crystal & space group & case & theory & electron density-of-states effective mass (HSE06) [m₀] \\
\hline
orthorhombic TlSrVO$_4$ & No. 19 & - & HSE06 with spin-orbit coupling where it matters, at 300 K & 2.29 \\
cubic BaSnO$_3$ & - & - & HSE06 with spin-orbit coupling where it matters, at 300 K & 0.20 \\
rhombohedral TlAgO$_2$ & No. 166 & - & HSE06 with spin-orbit coupling where it matters, at 300 K & 0.24 \\
orthorhombic SrB$_4$O$_7$ & No. 31 & - & HSE06 with spin-orbit coupling where it matters, at 300 K & 1.26 \\
spinel ZnIn$_2$O$_4$ & - & - & HSE06 with spin-orbit coupling where it matters, at 300 K & 0.24 \\
CaNb2O6 & P21/c & - & HSE06 with spin-orbit coupling where it matters, at 300 K & 4.45 \\
corundum-type Mg$_4$Ta$_2$O$_9$ & - & - & HSE06 with spin-orbit coupling where it matters, at 300 K & 1.30 \\
Sn3WO6 & R-3 & carriers: electrons & HSE06 with spin-orbit coupling where it matters, at 300 K & 1.78 \\